Computed values

## MgCdZn₂S₄ (I4̄2m, no. 121)
G0W0 from r2SCAN (with r2SCAN's spin-orbit coupling added) results
computed least direct gap by G0W0 with spin-orbit coupling: 3.71 eV
computed excess of the least direct gap over the band gap by G0W0 with spin-orbit coupling: 0.00 eV

## ZnAl2Se4 (I-4)
G0W0 from r2SCAN (with r2SCAN's spin-orbit coupling added) results
computed least direct gap by G0W0 with spin-orbit coupling: 3.80 eV
computed excess of the least direct gap over the band gap by G0W0 with spin-orbit coupling: 0.00 eV